## TiSnS4 in C2/m
r2SCAN+rVV10 results
dip position in the reflection spectrum: 450 nm
reflectivity at the dip: 26 %